Calculated properties

[r2SCAN] Th2S3-type titanium(III) oxide, (1 0 0) surface: surface energy = 1.70 J m-2
[r²SCAN+rVV10] half-Heusler yttrium platinum bismuthide, (1 0 0) surface: surface energy = 1.34 J m-2
[r²SCAN+rVV10] LuB4 (P4/mbm), (001) surface: surface energy = 2.58 J m-2
[r2SCAN] cadmium germanium nitride (Pmc2₁), (1 3 0) surface: surface energy = 1.34 J m-2
[r2SCAN] CsTlO (cesium thallium oxide) (C2/m), (3 1 -1) surface: surface energy = 0.15 J m-2
[r2SCAN] PbBiVO₅ (lead bismuth vanadium oxide) (P-1), (1 0 -1) surface: surface energy = 0.37 J m-2
[r2SCAN] La2IrO6 (P21/c), (011) surface: surface energy = 0.71 J m-2
[r2SCAN] LaNb₂Ge₂ (lanthanum niobium germanide) (I4/mmm), (1 0 3) surface: surface energy = 1.50 J m-2
[r2SCAN] MgGaAl (I41/amd), (118) surface: surface energy = 0.64 J m-2
[PBEsol] La₃CoGe₃ (lanthanum cobalt germanide) (C2/m), (2 0 -1) surface, without spin polarization: surface energy = 0.65 J m-2
[r²SCAN+rVV10] Ba₃MgO (barium magnesium oxide) (Pm-3m), (1 0 0) surface: surface energy = 0.48 J m-2
[r2SCAN] SrCaSi (strontium calcium silicide) (Pnma), (1 0 2) surface: surface energy = 0.79 J m-2